Relaxed structures from a DFT study of these cases:
- (cyclopentadienyl)tris(dimethylamido)hafnium adsorbed on a full inhibitor layer of butyltrihydroxysilane (bound by Si(nBu)(OH)3 → SiC4H11O3* + ½ H2; 5.4 per nm²) on bare W(110)
- the reaction [C4H11O3Si]H* + HfCp(NMe2)3 → [C4H11O3Si]Hf(C5H5)(NMe2)2* + HNMe2 (HfCp(NMe2)3 = (cyclopentadienyl)tris(dimethylamido)hafnium) at a full inhibitor layer of butyltrihydroxysilane (bound by Si(nBu)(OH)3 → SiC4H11O3* + ½ H2; 5.4 per nm²) on bare W(110)
- the reaction HfCp(NMe2)3 → C11H22HfN3* + H* (by C-H scission; HfCp(NMe2)3 = (cyclopentadienyl)tris(dimethylamido)hafnium) at a full inhibitor layer of butyltrihydroxysilane (bound by Si(nBu)(OH)3 → SiC4H11O3* + ½ H2; 5.4 per nm²) on bare W(110)
- the reaction HfCp(NMe2)3 → Hf(C5H5)(NMe2)2* + NMe2* (HfCp(NMe2)3 = (cyclopentadienyl)tris(dimethylamido)hafnium) at a full inhibitor layer of butyltrihydroxysilane (bound by Si(nBu)(OH)3 → SiC4H11O3* + ½ H2; 5.4 per nm²) on bare W(110)
- (cyclopentadienyl)tris(dimethylamido)hafnium adsorbed on a full inhibitor layer of butyltrihydroxysilane (bound by Si(nBu)(OH)3 → SiC4H11O3* + ½ H2; 5.4 per nm²), less one molecule per cell, on bare W(110)
- the reaction [C4H10O3Si]H* + HfCp(NMe2)3 → [C4H10O3Si]Hf(C5H5)(NMe2)2* + HNMe2 (HfCp(NMe2)3 = (cyclopentadienyl)tris(dimethylamido)hafnium) at a full inhibitor layer of butyltrihydroxysilane (bound by Si(nBu)(OH)3 → SiC4H11O3* + ½ H2; 5.4 per nm²), less one molecule per cell, on bare W(110)
- the reaction HfCp(NMe2)3 → C11H22HfN3* + H* (by C-H scission; HfCp(NMe2)3 = (cyclopentadienyl)tris(dimethylamido)hafnium) at a full inhibitor layer of butyltrihydroxysilane (bound by Si(nBu)(OH)3 → SiC4H11O3* + ½ H2; 5.4 per nm²), less one molecule per cell, on bare W(110)
- the reaction HfCp(NMe2)3 → Hf(C5H5)(NMe2)2* + NMe2* (HfCp(NMe2)3 = (cyclopentadienyl)tris(dimethylamido)hafnium) at a full inhibitor layer of butyltrihydroxysilane (bound by Si(nBu)(OH)3 → SiC4H11O3* + ½ H2; 5.4 per nm²), less one molecule per cell, on bare W(110)

They can include metastable forms and reference structures, such as a clean host or a free molecule. Learned potentials proposed many of the starting structures, and made any amorphous part.

A slab (C39H100HfN3O21Si7W84), relaxed in r2SCAN+rVV10 with the first 42 atoms held:
255
Lattice="12.9382 0 0 -5.9863 11.47 0 0 0 35" pbc="T T F"
W 3.862 0.273 6
W 11.586 0.819 6
W 6.373 1.365 6
W 1.159 1.912 6
W 8.883 2.458 6
W 3.669 3.004 6
W -1.545 3.55 6
W 6.179 4.096 6
W 0.965 4.643 6
W 8.69 5.189 6
W 3.476 5.735 6
W -1.738 6.281 6
W 5.986 6.827 6
W 0.772 7.374 6
W 8.497 7.92 6
W 3.283 8.466 6
W -1.931 9.012 6
W 5.793 9.558 6
W 0.579 10.104 6
W -4.635 10.651 6
W 3.09 11.197 6
W 0 0 8.235
W 7.724 0.546 8.235
W 2.51 1.092 8.235
W 10.235 1.639 8.235
W 5.021 2.185 8.235
W -0.193 2.731 8.235
W 7.531 3.277 8.235
W 2.317 3.823 8.235
W 10.042 4.37 8.235
W 4.828 4.916 8.235
W -0.386 5.462 8.235
W 7.338 6.008 8.235
W 2.124 6.554 8.235
W -3.09 7.101 8.235
W 4.635 7.647 8.235
W -0.579 8.193 8.235
W 7.145 8.739 8.235
W 1.931 9.285 8.235
W -3.283 9.832 8.235
W 4.441 10.378 8.235
W -0.772 10.924 8.235
W 3.851 0.255 10.468
W 11.585 0.809 10.45
W 6.388 1.367 10.465
W 1.168 1.923 10.451
W 8.895 2.467 10.469
W 3.679 3 10.455
W -1.538 3.553 10.472
W 6.19 4.099 10.464
W 0.978 4.658 10.455
W 8.697 5.191 10.483
W 3.479 5.74 10.465
W -1.744 6.281 10.476
W 5.983 6.829 10.465
W 0.762 7.377 10.478
W 8.498 7.925 10.487
W 3.271 8.473 10.463
W -1.946 8.994 10.489
W 5.774 9.548 10.455
W 0.571 10.102 10.472
W -4.638 10.643 10.469
W 3.089 11.203 10.489
W 12.927 0.019 12.576
W 7.759 0.567 12.634
W 2.511 1.075 12.64
W 5.052 2.152 12.595
W -0.159 2.709 12.562
W 4.843 4.896 12.629
W 7.276 6.023 12.641
W 2.143 6.56 12.649
W 7.1 8.79 12.64
W -0.778 10.9 12.627
W 10.294 1.68 12.716
W 7.538 3.307 12.707
W 2.352 3.791 12.65
W 10.067 4.378 12.671
W -0.323 5.425 12.665
W -3.132 7.099 12.746
W 4.61 7.651 12.691
W -0.63 8.154 12.66
W 1.881 9.275 12.705
W 4.417 10.409 12.66
W -3.325 9.836 12.764
O 10.364 1.761 14.821
O 7.385 3.264 14.822
O 0.071 5.004 14.818
O 4.634 7.554 14.769
O 1.773 9.336 14.81
O 2.693 1.16 14.934
O 5.126 2.035 14.893
O 2.449 3.781 14.861
O 10.148 4.385 14.949
O 4.883 4.64 14.901
O 7.078 6.206 14.885
O 2.243 6.463 14.914
O -3.466 6.91 14.882
O 7.011 8.787 14.896
O -3.408 9.919 14.88
O 4.11 10.51 14.916
O -0.563 10.927 14.902
O 7.944 0.719 14.975
H 7.732 1.71 15.011
H 3.925 4.306 14.981
H 8.064 6.516 14.96
H -1.681 8.806 15.012
H 3.399 9.827 15.05
H 5.678 0.381 15.099
H 4.191 1.786 15.109
H 2.292 2.052 15.103
H 3.158 6.822 15.099
O -0.763 8.442 15.056
H 7.964 8.875 15.126
H -0.151 0.336 15.18
H 10.191 3.42 15.193
Si 9.553 0.53 15.445
Si 5.91 3.427 15.425
Si 1.602 5.025 15.447
Si 6.103 7.467 15.4
H -0.574 5.416 15.474
Si 0.355 9.652 15.468
Si -3.83 11.222 15.729
Si -2.91 5.763 15.864
H -1.117 7.087 15.969
C 0.382 0.124 16.124
O -1.401 6.231 16.377
H 6.828 10.72 16.544
H -0.721 1.833 16.861
H 1 2.093 16.868
C 0.232 1.333 17.07
H 3.764 2.83 17.237
C 5.962 7.424 17.247
H -2.274 10.622 17.216
O -3.048 11.189 17.179
C 9.681 0.478 17.291
C 5.857 3.384 17.279
C 1.407 4.987 17.3
H 8.036 5.408 17.255
C 0.422 9.755 17.332
H 4.039 8.422 17.361
H 10.698 0.15 17.528
H 0.353 4.762 17.488
C 9.099 5.567 17.453
H 5.618 6.417 17.525
H 5.329 0.166 17.605
H 8.456 2.241 17.636
H 6.288 2.428 17.599
H 4.064 4.522 17.589
H 1.253 7.114 17.629
H 5.403 9.475 17.636
H 7.058 0.302 17.73
H 10.174 2.522 17.735
H 1.964 4.137 17.699
H 6.493 4.162 17.709
H 6.953 7.531 17.694
H -0.34 9.057 17.707
H 1.379 9.332 17.661
H 3.045 11.152 17.673
C 4.423 3.507 17.796
H -3.933 7.705 17.824
C 5.02 8.471 17.849
H 2.86 6.477 17.884
C 9.392 1.799 18.001
H 9.45 4.665 17.966
C 0.231 11.126 17.997
C 1.797 6.262 18.051
C 9.309 6.792 18.357
C 0.299 0.962 18.551
H -2.561 6.918 18.553
H 12.47 0.203 18.76
H 1.261 0.488 18.763
H -0.858 2.665 19.243
H 0.882 2.902 19.336
C 4.253 3.206 19.281
C 4.851 8.305 19.356
C 9.321 1.66 19.516
C 0.088 2.161 19.466
H 4.552 2.169 19.469
H 3.184 3.261 19.522
H -0.431 5.23 19.472
H 7.518 6.457 19.512
H -0.481 6.991 19.511
H 2.939 9.31 19.504
C 0.113 11.038 19.52
C 1.527 6.189 19.554
H 4.464 7.3 19.558
H -2.041 10.776 19.607
C 8.567 6.72 19.688
H -1.135 9.259 19.666
H 8.546 0.928 19.768
H 8.135 3.442 19.826
H 5.836 8.352 19.835
H 4.32 10.353 19.827
H 6.097 0.583 19.935
H 10.265 1.237 19.88
C 0.045 6.115 19.9
H 8.249 8.857 19.854
H 1.007 10.546 19.921
H 6.088 4.148 19.97
H 2.05 5.319 19.97
H 1.964 7.069 20.04
C 3.927 9.344 19.972
C -1.135 10.302 19.992
H 9.862 3.685 20.069
H 4.663 5.181 20.07
C 9.042 2.977 20.22
C 5.019 4.154 20.19
H 8.987 5.906 20.289
H 0.074 1.871 20.519
C 8.648 8.033 20.455
H -3.257 8.289 20.702
H 2.535 1.634 20.782
H -0.113 6.082 20.981
H 3.793 9.186 21.044
H -1.209 10.302 21.081
H 4.899 3.885 21.241
H 8.915 2.846 21.296
H -4.933 10.94 21.287
H 8.083 7.994 21.389
C 2.674 0.959 21.611
H 11.425 0.324 21.695
H 11.375 2.845 21.849
H 2.294 3.69 21.867
C -4.097 11.282 21.878
C 3.67 1.054 22.609
H 4.419 1.828 22.687
H 1.573 5.094 22.658
C 11.658 0.352 22.772
C 2.279 4.26 22.798
C -1.28 2.736 22.906
H 3.276 4.706 22.938
C -3.59 10.669 23.045
H 6.211 10.904 23.02
N -0.514 1.526 23.136
H -0.7 3.614 23.194
H 10.698 0.321 23.308
H 10.725 2.732 23.489
H -3.973 9.775 23.516
C -2.491 11.439 23.5
Hf 1.421 1.451 23.772
N 1.895 3.429 23.919
H -1.889 11.228 24.371
C 1.888 4.205 25.144
H 1.178 5.045 25.079
H 2.878 4.64 25.351
H 12.047 0.594 25.685
N 1.18 0.906 25.72
H 1.599 3.584 25.992
H 3.224 1.16 26.157
C -0.046 0.484 26.365
C 2.309 0.781 26.619
H 6.956 10.902 26.689
H -3.498 11.208 26.923
H -0.25 1.086 27.263
H 2.148 1.363 27.538

A slab (C39H100HfN3O21Si7W84), relaxed in r2SCAN+rVV10 with the first 42 atoms held:
255
Lattice="12.9382 0 0 -5.9863 11.47 0 0 0 35" pbc="T T F"
W 3.862 0.273 6
W 11.586 0.819 6
W 6.373 1.365 6
W 1.159 1.912 6
W 8.883 2.458 6
W 3.669 3.004 6
W -1.545 3.55 6
W 6.179 4.096 6
W 0.965 4.643 6
W 8.69 5.189 6
W 3.476 5.735 6
W -1.738 6.281 6
W 5.986 6.827 6
W 0.772 7.374 6
W 8.497 7.92 6
W 3.283 8.466 6
W -1.931 9.012 6
W 5.793 9.558 6
W 0.579 10.104 6
W -4.635 10.651 6
W 3.09 11.197 6
W 0 0 8.235
W 7.724 0.546 8.235
W 2.51 1.092 8.235
W 10.235 1.639 8.235
W 5.021 2.185 8.235
W -0.193 2.731 8.235
W 7.531 3.277 8.235
W 2.317 3.823 8.235
W 10.042 4.37 8.235
W 4.828 4.916 8.235
W -0.386 5.462 8.235
W 7.338 6.008 8.235
W 2.124 6.554 8.235
W -3.09 7.101 8.235
W 4.635 7.647 8.235
W -0.579 8.193 8.235
W 7.145 8.739 8.235
W 1.931 9.285 8.235
W -3.283 9.832 8.235
W 4.441 10.378 8.235
W -0.772 10.924 8.235
W 3.851 0.255 10.466
W 11.585 0.809 10.451
W 6.388 1.367 10.465
W 1.168 1.923 10.451
W 8.895 2.467 10.469
W 3.679 3.001 10.454
W -1.537 3.553 10.472
W 6.19 4.098 10.464
W 0.978 4.658 10.456
W 8.697 5.19 10.482
W 3.479 5.741 10.466
W -1.743 6.28 10.476
W 5.982 6.83 10.465
W 0.763 7.377 10.478
W 8.498 7.925 10.486
W 3.27 8.473 10.463
W -1.946 8.994 10.489
W 5.773 9.548 10.455
W 0.572 10.101 10.473
W -4.638 10.643 10.468
W 3.089 11.203 10.49
W 12.926 0.018 12.577
W 7.756 0.568 12.635
W 2.512 1.074 12.637
W 5.052 2.153 12.595
W -0.159 2.708 12.561
W 4.844 4.896 12.63
W 7.277 6.021 12.64
W 2.145 6.562 12.65
W 7.103 8.789 12.638
W -0.779 10.9 12.625
W 10.293 1.679 12.719
W 7.538 3.307 12.708
W 2.353 3.792 12.65
W 10.068 4.376 12.671
W -0.321 5.424 12.666
W -3.132 7.095 12.744
W 4.611 7.652 12.692
W -0.631 8.154 12.661
W 1.878 9.277 12.709
W 4.415 10.41 12.662
W -3.324 9.835 12.76
O 10.355 1.759 14.827
O 7.381 3.266 14.825
O 0.075 5.01 14.819
O 4.644 7.553 14.771
O 1.758 9.337 14.822
O 2.697 1.157 14.925
O 5.127 2.033 14.893
O 2.451 3.784 14.857
O 10.15 4.375 14.943
O 4.885 4.638 14.913
O 7.086 6.202 14.873
O 2.249 6.469 14.91
O -3.465 6.901 14.883
O 7.021 8.784 14.888
O -3.396 9.915 14.876
O 4.1 10.514 14.923
O -0.575 10.927 14.897
O 7.934 0.724 14.983
H 7.725 1.718 15.013
H 3.925 4.304 14.986
H 8.076 6.512 14.95
O -0.778 8.434 15.042
H -1.698 8.795 15.005
H 12.774 0.252 15.136
H 5.676 0.379 15.091
H 4.192 1.783 15.105
H 2.296 2.049 15.097
H 3.166 6.823 15.096
H 7.973 8.871 15.12
H 3.393 9.829 15.056
H 10.189 3.409 15.184
Si 5.909 3.423 15.436
Si 1.608 5.031 15.443
Si 6.116 7.462 15.395
Si 9.541 0.533 15.457
H -0.573 5.416 15.477
Si 0.333 9.646 15.465
Si -3.828 11.219 15.72
Si -2.917 5.748 15.866
H -1.131 7.078 15.978
C 0.377 0.107 16.089
O -1.409 6.22 16.381
H 6.846 10.715 16.558
H -0.763 1.827 16.74
H 0.951 2.125 16.735
C 0.2 1.358 16.971
H 8.011 5.433 17.23
C 5.995 7.421 17.242
H -2.247 10.685 17.2
O -3.061 11.195 17.178
C 9.692 0.463 17.304
H 3.801 2.682 17.254
C 5.862 3.356 17.291
C 1.431 4.994 17.296
C 0.352 9.758 17.331
C 9.077 5.534 17.443
H 4.03 8.325 17.351
H 10.712 0.115 17.5
H 0.364 4.858 17.5
H 5.694 6.403 17.529
H 5.361 0.226 17.583
H 7.098 0.28 17.638
H 6.356 2.424 17.59
H 4.012 4.378 17.643
H 1.53 7.126 17.634
H 5.339 9.447 17.615
H 10.196 2.507 17.73
H 1.919 4.091 17.669
H 6.454 4.163 17.731
H 6.984 7.574 17.684
H -0.467 9.123 17.698
H 1.269 9.275 17.692
H 3.059 11.135 17.688
H 8.48 2.2 17.801
C 4.427 3.381 17.823
C 5.008 8.427 17.838
H 9.379 4.597 17.924
H 3.033 6.291 17.942
H -3.859 7.659 17.897
C 0.253 11.156 17.959
C 9.455 1.768 18.061
C 1.946 6.21 18.068
C 9.336 6.712 18.395
C 0.271 1.046 18.463
H -2.53 6.78 18.602
H 12.445 0.292 18.693
H 1.232 0.574 18.688
H -0.831 2.826 19.038
C 0.065 2.273 19.339
H 0.907 2.963 19.254
C 4.283 3.04 19.304
C 4.848 8.262 19.344
H -0.488 5.57 19.396
H -0.221 7.312 19.41
H 2.829 9.034 19.44
H 4.655 2.024 19.47
H 7.516 6.487 19.534
C 0.193 11.128 19.488
C 9.544 1.609 19.575
H 3.215 3.011 19.553
C 1.606 6.163 19.559
H 4.578 7.221 19.558
C 8.588 6.629 19.721
H -1.278 9.534 19.727
H -1.971 11.152 19.68
H 10.512 1.162 19.831
C 0.121 6.364 19.836
H 5.813 8.43 19.836
H 4.064 10.238 19.778
H 6.325 0.676 19.867
H 8.784 0.892 19.902
C 3.796 9.19 19.928
H 1.037 10.541 19.868
H 10.14 3.644 20.027
H 6.07 4.034 20.05
H 1.937 5.203 19.974
H -4.437 8.773 20.036
C -1.116 10.569 20.035
H 8.401 3.368 20.118
H 4.616 5.032 20.089
H 2.175 6.935 20.085
C 4.993 4.015 20.232
C 9.376 2.92 20.325
H 8.92 5.738 20.263
H -0.045 2.012 20.394
C 8.81 7.871 20.571
H -3.07 7.988 20.821
H 6.052 10.874 20.817
H -0.087 6.384 20.908
H 1.601 0.338 21.039
H 3.654 9.027 20.999
H -1.129 10.583 21.127
H 4.84 3.75 21.28
H 9.465 2.782 21.405
H 1.955 3.167 21.549
H 8.248 7.839 21.507
H -0.344 4.05 21.617
C 6.73 10.677 21.634
C -4.888 11.169 21.749
H 4.057 11.098 22.091
H 8.886 0.891 22.508
C 1.837 2.901 22.612
C -0.384 3.756 22.676
H 2.487 2.047 22.816
C 6.457 9.884 22.776
C 9.639 0.203 22.92
N 0.459 2.606 22.94
H -1.425 3.541 22.922
H 5.528 9.374 22.989
C -4.351 10.694 22.967
H 2.214 3.751 23.2
H -0.065 4.628 23.267
H -3.364 10.902 23.355
Hf -0.214 0.805 23.623
N 10.679 0.924 23.62
C 7.602 9.896 23.601
H 3.115 10.983 23.59
H 9.434 2.555 24.147
C 10.082 1.801 24.618
H 7.709 9.397 24.553
H 10.849 2.326 25.191
H 9.46 1.236 25.329
N 0.217 0.979 25.613
H 1.439 2.678 25.563
H 5.972 10.774 26.045
C 1.087 1.926 26.271
C 6.664 11.461 26.542
H 1.967 1.437 26.719
H -5.469 10.859 26.992
H 0.565 2.449 27.088
H 12.099 0.465 27.368

A slab (C28H77O21Si7W84), relaxed in r2SCAN+rVV10 with the first 42 atoms held:
217
Lattice="12.9382 0 0 -5.9863 11.47 0 0 0 30" pbc="T T F"
W 3.862 0.273 6
W 11.586 0.819 6
W 6.373 1.365 6
W 1.159 1.912 6
W 8.883 2.458 6
W 3.669 3.004 6
W -1.545 3.55 6
W 6.179 4.096 6
W 0.965 4.643 6
W 8.69 5.189 6
W 3.476 5.735 6
W -1.738 6.281 6
W 5.986 6.827 6
W 0.772 7.374 6
W 8.497 7.92 6
W 3.283 8.466 6
W -1.931 9.012 6
W 5.793 9.558 6
W 0.579 10.104 6
W -4.635 10.651 6
W 3.09 11.197 6
W 0 0 8.235
W 7.724 0.546 8.235
W 2.51 1.092 8.235
W 10.235 1.639 8.235
W 5.021 2.185 8.235
W -0.193 2.731 8.235
W 7.531 3.277 8.235
W 2.317 3.823 8.235
W 10.042 4.37 8.235
W 4.828 4.916 8.235
W -0.386 5.462 8.235
W 7.338 6.008 8.235
W 2.124 6.554 8.235
W -3.09 7.101 8.235
W 4.635 7.647 8.235
W -0.579 8.193 8.235
W 7.145 8.739 8.235
W 1.931 9.285 8.235
W -3.283 9.832 8.235
W 4.441 10.378 8.235
W -0.772 10.924 8.235
W 3.852 0.255 10.468
W 11.585 0.81 10.45
W 6.388 1.367 10.466
W 1.167 1.923 10.452
W 8.895 2.467 10.47
W 3.68 3 10.454
W -1.538 3.553 10.473
W 6.19 4.099 10.465
W 0.978 4.658 10.455
W 8.697 5.19 10.483
W 3.48 5.741 10.466
W -1.743 6.281 10.476
W 5.983 6.829 10.465
W 0.763 7.377 10.479
W 8.498 7.925 10.486
W 3.271 8.473 10.464
W -1.946 8.994 10.489
W 5.773 9.548 10.455
W 0.572 10.102 10.473
W -4.638 10.643 10.469
W 3.089 11.203 10.49
W 12.926 0.02 12.575
W 7.76 0.567 12.634
W 2.512 1.075 12.639
W 5.053 2.152 12.595
W -0.159 2.709 12.563
W 2.355 3.791 12.648
W 4.844 4.895 12.63
W 7.276 6.023 12.641
W 2.145 6.56 12.649
W 7.101 8.79 12.639
W -0.778 10.9 12.625
W 10.293 1.68 12.718
W 7.538 3.306 12.71
W 10.066 4.378 12.671
W -0.322 5.425 12.664
W -3.132 7.098 12.745
W 4.611 7.651 12.693
W -0.629 8.153 12.661
W 1.88 9.276 12.708
W 4.417 10.409 12.66
W -3.324 9.836 12.761
O 10.366 1.762 14.823
O 7.383 3.266 14.823
O 0.072 4.994 14.818
O 4.639 7.556 14.771
O 1.767 9.336 14.82
O 2.694 1.16 14.924
O 5.129 2.034 14.898
O 2.452 3.775 14.857
O 10.147 4.382 14.95
O 4.884 4.638 14.913
O 7.084 6.208 14.88
O 2.243 6.461 14.908
O -3.461 6.908 14.882
O 7.015 8.791 14.89
O -3.41 9.92 14.876
O 4.113 10.511 14.919
O -0.571 10.927 14.901
O 7.948 0.719 14.992
H 7.737 1.71 15.022
H 3.927 4.302 14.986
H 8.07 6.518 14.957
O -0.769 8.434 15.041
H -1.689 8.792 15.003
H 5.678 0.38 15.093
H 4.192 1.787 15.11
H 2.298 2.054 15.098
H 3.157 6.819 15.098
H 7.968 8.89 15.121
H 3.407 9.826 15.057
H -0.146 0.313 15.199
H 10.193 3.417 15.191
Si 5.911 3.426 15.434
Si 1.605 5.021 15.439
Si 6.111 7.47 15.397
Si 9.559 0.532 15.453
H -0.572 5.406 15.475
Si 0.342 9.647 15.463
Si -3.818 11.224 15.731
Si -2.909 5.759 15.866
H -1.115 7.079 15.966
C 0.398 0.12 16.142
O -1.398 6.225 16.376
H 6.856 10.719 16.581
H -0.699 1.844 16.858
H 1.023 2.097 16.858
C 0.253 1.343 17.072
C 5.987 7.427 17.244
H -2.187 10.705 17.155
O -3.014 11.193 17.169
C 9.721 0.472 17.298
H 3.832 2.68 17.337
C 5.886 3.372 17.288
C 1.434 4.996 17.293
H 8.03 5.446 17.252
C 0.369 9.752 17.329
H 4.05 8.39 17.395
H 10.745 0.145 17.507
H 0.375 4.824 17.507
C 9.097 5.564 17.454
H 5.658 6.417 17.529
H 5.398 0.232 17.584
H 6.383 2.441 17.589
H 1.42 7.132 17.594
H 5.399 9.472 17.626
H 7.133 0.261 17.667
H 8.497 2.222 17.705
H 10.215 2.515 17.748
H 1.96 4.122 17.684
H 6.491 4.181 17.706
H 4.036 4.393 17.661
H 6.984 7.547 17.678
H -0.451 9.118 17.696
H 1.284 9.265 17.687
H 3.098 11.139 17.689
H 2.983 6.394 17.848
C 4.467 3.406 17.861
H -3.861 7.697 17.863
C 5.042 8.463 17.858
C 9.448 1.783 18.032
H 9.416 4.641 17.95
C 1.91 6.252 18.025
C 0.276 11.145 17.968
C 9.346 6.765 18.381
C 0.321 0.986 18.556
H -2.52 6.848 18.584
H 12.482 0.243 18.777
H 1.276 0.498 18.769
H -0.79 2.726 19.234
H 0.957 2.908 19.339
C 4.386 3.118 19.359
H -0.403 5.472 19.444
C 4.917 8.305 19.37
C 9.429 1.631 19.549
H 4.806 2.125 19.547
C 0.139 2.195 19.464
C 1.647 6.214 19.53
H 7.534 6.505 19.524
H -0.267 7.226 19.522
C 0.189 11.099 19.494
H 4.567 7.289 19.588
H 2.982 9.256 19.57
H 3.332 3.059 19.653
C 8.597 6.698 19.708
H -1.311 9.529 19.686
H -1.975 11.16 19.652
H 8.679 0.88 19.818
H 5.913 8.384 19.821
H 4.342 10.339 19.845
H 6.331 0.639 19.89
H 10.393 1.23 19.88
H 8.213 3.386 19.898
H 2.083 5.298 19.946
C 0.167 6.291 19.888
H -4.51 8.848 19.947
H 1.017 10.493 19.88
H 6.153 4.237 19.964
H 2.171 7.048 20.008
C 3.983 9.321 20.007
C -1.137 10.558 20.012
H 9.939 3.663 20.109
H 4.647 5.143 20.082
C 5.094 4.155 20.219
C 9.138 2.937 20.271
H 8.963 5.842 20.283
H 0.106 1.909 20.517
C 8.76 7.976 20.52
H -3.13 8.141 20.782
H 0.017 6.252 20.969
H 3.888 9.165 21.083
H -1.165 10.56 21.103
H 9.028 2.796 21.348
H 5.033 3.904 21.279
H 8.184 7.945 21.448

A slab (C28H77O21Si7W84), relaxed in r2SCAN+rVV10 with the first 42 atoms held:
217
Lattice="12.9382 0 0 -5.9863 11.47 0 0 0 30" pbc="T T F"
W 3.862 0.273 6
W 11.586 0.819 6
W 6.373 1.365 6
W 1.159 1.912 6
W 8.883 2.458 6
W 3.669 3.004 6
W -1.545 3.55 6
W 6.179 4.096 6
W 0.965 4.643 6
W 8.69 5.189 6
W 3.476 5.735 6
W -1.738 6.281 6
W 5.986 6.827 6
W 0.772 7.374 6
W 8.497 7.92 6
W 3.283 8.466 6
W -1.931 9.012 6
W 5.793 9.558 6
W 0.579 10.104 6
W -4.635 10.651 6
W 3.09 11.197 6
W 0 0 8.235
W 7.724 0.546 8.235
W 2.51 1.092 8.235
W 10.235 1.639 8.235
W 5.021 2.185 8.235
W -0.193 2.731 8.235
W 7.531 3.277 8.235
W 2.317 3.823 8.235
W 10.042 4.37 8.235
W 4.828 4.916 8.235
W -0.386 5.462 8.235
W 7.338 6.008 8.235
W 2.124 6.554 8.235
W -3.09 7.101 8.235
W 4.635 7.647 8.235
W -0.579 8.193 8.235
W 7.145 8.739 8.235
W 1.931 9.285 8.235
W -3.283 9.832 8.235
W 4.441 10.378 8.235
W -0.772 10.924 8.235
W 3.857 0.279 10.444
W 3.678 3.012 10.445
W 11.587 0.807 10.453
W 6.379 1.361 10.478
W 1.169 1.929 10.45
W 8.894 2.464 10.475
W -1.539 3.555 10.476
W 6.188 4.093 10.472
W 0.976 4.658 10.46
W 8.698 5.187 10.488
W 3.48 5.735 10.466
W -1.745 6.278 10.484
W 5.986 6.827 10.467
W 0.758 7.382 10.472
W 8.491 7.904 10.473
W 3.276 8.475 10.456
W -1.942 9.003 10.49
W 5.778 9.545 10.457
W 0.572 10.11 10.476
W -4.641 10.631 10.455
W 3.09 11.202 10.49
W 0.015 0.014 12.581
W 7.753 0.561 12.64
W 2.499 1.074 12.57
W 5 2.133 12.624
W -0.149 2.706 12.568
W 4.85 4.878 12.64
W 2.142 6.573 12.619
W -3.314 9.848 12.604
W 10.299 1.677 12.724
W 7.526 3.302 12.713
W 2.348 3.782 12.695
W 10.07 4.381 12.678
W -0.324 5.423 12.684
W 7.281 6.024 12.653
W 4.626 7.649 12.679
W -0.613 8.156 12.652
W 7.114 8.79 12.659
W 1.889 9.285 12.709
W 4.425 10.407 12.661
W -0.798 10.912 12.72
W -3.135 7.118 12.765
O 10.32 1.749 14.828
O 7.358 3.219 14.804
O 2.489 3.905 14.807
O 2.274 6.573 14.789
O 4.623 7.521 14.77
H -1.584 8.699 14.829
O 1.765 9.38 14.771
O -0.557 10.962 14.77
O 7.938 0.703 14.937
O 5.014 1.972 14.863
O 10.149 4.371 14.931
O 4.905 4.543 14.925
O 0.117 5.089 14.865
O 7.089 6.238 14.857
O -3.453 6.918 14.936
O 6.906 8.829 14.871
O 4.115 10.514 14.901
H 5.298 0.998 15.011
H 7.718 1.694 14.993
H 3.911 4.251 14.991
H 8.071 6.556 14.966
H 3.201 6.923 14.997
H 3.405 9.83 15.037
O -0.679 8.397 15.078
H 0.404 0.466 15.181
H 10.173 3.404 15.175
H 7.74 9.143 15.314
Si 5.876 3.289 15.437
Si 1.675 5.157 15.411
Si 6.095 7.474 15.403
Si 0.326 9.753 15.41
Si 9.522 0.514 15.466
H -0.537 5.448 15.54
H 3.421 1.145 15.95
Si -2.917 5.726 15.881
H -1.131 7.065 16.032
O -3.92 9.778 16.028
C 0.337 0.463 16.285
H -0.906 2.205 16.298
H 0.804 2.56 16.357
O -1.426 6.207 16.429
H -3.371 9.059 16.358
H 6.462 11.253 16.525
O 3.193 0.714 16.786
C 0.036 1.889 16.757
Si -4.08 11.192 16.897
H 2.235 7.447 17.147
C 1.798 5.341 17.246
H 8.003 5.397 17.238
C 6.117 7.406 17.249
C 9.625 0.357 17.315
C 5.953 3.129 17.285
C 0.421 10.02 17.253
H 6.105 2.053 17.445
C 9.076 5.416 17.443
H 0.546 11.106 17.356
H 2.81 5.022 17.505
H 0.57 7.095 17.536
H -1.713 9.781 17.45
H 10.69 0.448 17.561
H 5.796 6.403 17.557
H 7.169 7.479 17.554
H 3.381 10.789 17.563
H 3.83 3.118 17.685
H 6.859 3.609 17.668
C 1.597 6.779 17.734
H 5.62 9.467 17.676
H 1.326 9.57 17.668
H 9.329 4.413 17.806
H 1.135 4.642 17.76
H 4.251 8.378 17.768
H 8.947 2.341 17.88
H 4.625 4.651 18.027
C 5.318 8.466 18.007
H 7.752 1.092 18.079
C 4.741 3.563 18.101
C -0.818 9.594 18.051
C 8.817 1.3 18.201
H -0.686 4.15 18.2
H -3.726 7.464 18.171
H -0.793 8.515 18.238
C -0.058 2.057 18.277
H 10.944 2.994 18.358
C 9.419 6.444 18.529
O -4.14 10.729 18.471
H -0.434 1.13 18.729
H 0.944 2.2 18.699
C -0.973 3.209 18.676
H -2.442 6.419 18.721
H -3.557 11.199 19.071
H -1.142 11.403 19.141
C 1.897 6.978 19.216
H 2.924 6.653 19.421
H 1.87 8.049 19.438
C -0.994 10.34 19.373
C 5.524 8.356 19.513
H 5.013 2.102 19.643
C 4.849 3.184 19.573
C 9.166 1.174 19.679
H 7.598 6.224 19.656
H 6.595 8.436 19.722
H 10.227 1.404 19.823
H -0.987 3.374 19.756
C 8.678 6.233 19.841
H 5.22 7.355 19.844
H -0.103 6.564 19.939
H -1.911 9.985 19.856
H 1.109 10.511 19.894
H 9.046 0.129 19.979
H 2.718 3.118 19.958
H 5.742 3.654 20.001
H 0.973 5.169 19.998
H 5.109 10.417 20.008
C 0.927 6.251 20.138
H 3.699 9.361 20.11
H 8.932 5.242 20.233
H 8.375 3.107 20.259
C 4.774 9.418 20.299
C 0.168 10.187 20.344
C 3.619 3.572 20.379
H 3.469 4.654 20.373
H 7.259 1.769 20.509
H -4.151 8.297 20.489
C 8.31 2.061 20.568
H 0.285 9.145 20.652
C 9.026 7.3 20.869
H -2.843 7.282 21.099
H 1.144 6.456 21.188
H 0.011 10.785 21.244
H 3.7 3.254 21.42
H 4.929 9.314 21.375
H 8.617 2 21.614
H 8.48 7.156 21.804
